diamond-cubic Ge (Fd-3m), (001) surface, 10.1 Å film, hydrogen-capped by LDA -> electron affinity 4.19 eV
HfSSe (P3m1, No. 156), nanosheet, 1 monolayer by LDA (remark: doubtful) -> electron affinity 5.26 eV
Al5GaSb6 (Cm), (010) surface, 13.2 Å film by r²SCAN -> electron affinity 4.05 eV
Ga2NAs(11-20) (P3m1, No. 156), slab thickness = 3.6 Å by r²SCAN -> electron affinity 3.16 eV
W2S3Se (Pmn21, No. 31), nanosheet, layer count 2 by HSE03 (remark: doubtful) -> electron affinity 3.43 eV
magnesium zinc oxide MgZnO2 (R3m, No. 160), (11-20) surface plane, slab thickness = 8.0 Å by LDA -> electron affinity 3.88 eV
SnSSe (P3m1, No. 156), nanosheet, layer count 4 by PBE0@PBE (remark: doubtful) -> electron affinity 5.10 eV
CsRbTiF6 (P3m1), (11-20) surface, 9.1 Å film by GGA-PBE -> electron affinity 3.43 eV
Al5PAs4(11-20) (R3m, No. 160), slab thickness = 8.0 Å by GGA-PBE -> electron affinity 4.23 eV
mercury zinc telluride Hg2ZnTe3 (Imm2, No. 44), (010) surface plane, slab thickness = 6.9 Å by rSCAN -> electron affinity 3.99 eV
aluminum nitride, (110) thin film, roughly 11 Å in thickness, outermost Al sites occupied by In by r²SCAN -> electron affinity 3.94 eV
titanium sesquioxide(0001) (R-3c, No. 167), slab thickness = 6.9 Å by r²SCAN -> electron affinity 3.34 eV
In2AlAs2Sb (Imm2), (100) surface, 8.7 Å film by GGA-PBE -> electron affinity 3.95 eV
α-copper indium diselenide(110), slab thickness = 8.2 Å by GGA-PBE -> electron affinity 4.08 eV; vs expt.: CuInSe2 (chalcopyrite, I-42d): electron affinity 4.58 eV (300 K)
InGaSeTe (R3m, No. 160), nanosheet, 1 monolayer by PBEsol+D3(BJ) (remark: doubtful) -> electron affinity 4.52 eV
Hf2ZrS2Se4 (Cm, No. 8), nanosheet, layer count 2 by PBE0@PBE -> electron affinity 4.50 eV
rutile TiO2 (P42/mnm), (110) surface, 12.9 Å film by GGA-PBE -> electron affinity 5.22 eV; vs expt.: TiO2 (rutile, P42/mnm): electron affinity 3.9 eV (approximate)
Ga2TeSe (P63mc, No. 186), nanosheet, layer count 2 by r2SCAN+D3(BJ) (remark: doubtful) -> electron affinity 4.35 eV
titanium tin sulfide TiSnS4 (Imma, No. 74), (110) surface plane, slab thickness = 5.0 Å by GGA-PBEsol -> electron affinity 5.29 eV
Al2PAs(11-20) (R3m, No. 160), slab thickness = 9.9 Å by r2SCAN+D4 -> electron affinity 4.62 eV
Hf2Sn2Se3S5 (Cm), sheet, 2 layers by HSEsol (remark: doubtful) -> electron affinity 6.36 eV
GeSi3(110) (Pmma, No. 51), slab thickness 4.1 Å, H-passivated by HSE06@PBE -> electron affinity 2.77 eV
A-type lutetia(0001) (P-3m1, No. 164), slab thickness = 5.8 Å by GGA-PBE -> electron affinity 3.01 eV; vs expt.: Lu2O3 (Ia-3): electron affinity 2 eV
CdPbSSe(11-20) (R3m, No. 160), slab thickness = 6.1 Å by GGA-PBEsol -> electron affinity 3.19 eV
wurtzite gallium(III) arsenide(10-10), slab thickness = 14.0 Å by r²SCAN -> electron affinity 3.84 eV; vs expt.: GaAs (F-43m): electron affinity 4 eV
alpha-lithium gallium oxide(11-20) (R-3m, No. 166), slab thickness = 8.7 Å by WC -> electron affinity 3.31 eV
epsilon-molybdenum(VI) oxide, nanosheet, 1 monolayer by rVV10 -> electron affinity 6.79 eV; vs expt.: MoO3 (Pnma): electron affinity 6.4 eV
ZrO2 (P42/nmc), (100) surface, 5.4 Å film by revTPSS -> electron affinity 2.12 eV; vs expt.: ZrO2 (phase not stated): electron affinity 2.07 eV
potassium nitrate phase IV(010) (Pnma, No. 62), slab thickness = 10.6 Å by PBEsol+D3 -> electron affinity 3.57 eV
MgH2O2, sheet by WC -> electron affinity 1.09 eV
Ge7C(11-20) (P3m1, No. 156), slab thickness = 9.5 Å by GGA-PBEsol -> electron affinity 4.41 eV
SnGe2Te3 (Cm), (010) surface, 6.4 Å film by HSE03 -> electron affinity 4.06 eV